formula & symmetry & system & theory & ¹⁷O HFC principal value Aii (lowest in magnitude) [MHz] & intermediate-magnitude principal value of the ¹⁷O hyperfine tensor [MHz] & oxygen-17 hyperfine interaction tensor eigenvalue farthest from zero [MHz] & core-polarisation term of the isotropic ¹⁷O HFCC [MHz] \\
\hline
alpha-quartz SiO2 & P3221 & As on Si's site next to N on O's site, charge +1, spin 1/2, about C1 symmetry, nucleus: O with 2 Si at 1.60 to 1.62 Å, 2.67 Å from the atom with the most spin & HSE & 5.22 & 5.28 & -18.2 & 6.31 \\
monoclinic HfO2 & - & Ti(i), charge +1, spin 1/2, about Ci symmetry, nucleus: O with 1 Ti at 2.05 Å and 3 Hf at 2.08 to 2.19 Å, 2.05 Å from the atom with the most spin, mean of 2 alike & HSE & -2.34 & 2.70 & 4.05 & 0.37 \\